Computed values

Calculations on La3Cu3Bi4 in I-43d (+2% strain along [110], no Poisson relaxation) with DFT-r2SCAN yield a mean nearest-neighbour distance of 2.891 Å, a d_min(La–first shell) of 3.095 Å and a longest La–X distance (X = first-shell neighbor) of 3.608 Å.